Computed values

monoclinic Mg₅NiO₆ [C2/m] by rigid-ion Morse (force field) => lowest q = 0 optical phonon frequency ν_opt (minus sign if imaginary) 201.6 cm-1
monoclinic Na₂YSbTe₄ [P2/m] by r2SCAN => lowest q = 0 optical phonon frequency ν_opt (minus sign if imaginary) 43.07 cm-1, mean electronic dielectric constant ε_∞ 9.462, n_avg (long-wavelength limit, mean over directions) 3.076
tetragonal Hf₈Fe₃Ni [P422] by PBEsol => lowest q = 0 optical phonon frequency ν_opt (minus sign if imaginary) 67.20 cm-1
tetragonal RaAuSeF [P4/nmm], -1.5% isotropic strain within the (110) plane by PBEsol => lowest q = 0 optical phonon frequency ν_opt (minus sign if imaginary) -58.68 cm-1